Computed values

Q: What does DD-PBE0 on HSE06 geometries give for an In substitutional on Sn in rutile SnO2 (charge 0, spin 1/2, about Cs symmetry, nucleus: Sn with 6 O at 2.06 to 2.08 Å, 4.78 Å from the atom with the most spin, mean of 2 alike) (remark: the isotropic part lacks core polarization)?
A: The ¹¹⁹Sn isotropic hyperfine parameter is 17.0 MHz and the anisotropic part (A∥ − a)/2 of the ¹¹⁹Sn hyperfine interaction is -0.87 MHz.